Simulation summary

Sr4GeS5 (space group I4), at 2 GPa / DFT (r2SCAN) / calculated smallest direct gap 2.964 eV
ordered CoNiAs₀.₂₅P₀.₇₅ (space group #107) / DFT (PBEsol) / highest zone-centre vibration of the computed cell 474.8 cm⁻¹ / energy of mixing from CoNiP and CoNiAs in the P4/nmm structure 8.423 meV/atom